crystal & case & method & remark & nuclear quadrupole coupling constant C_Q of ¹⁷O [MHz] \\
\hline
indium zinc oxide (amorphous, 1 In per 3 Zn) & O atom (bonded to 1 In and 3 Zn; 3.04 Å from the defect) at interstitial H (charge -1; as H on metal; nearest metals Zn at 1.6 Å, In at 1.9 Å, Zn at 2.4 Å, Zn at 3.1 Å and Zn at 3.4 Å) & HSE06 on r2SCAN geometries & such values missed their lab check; a learned potential made the glass; usually not the lowest form at this charge & -3.79 \\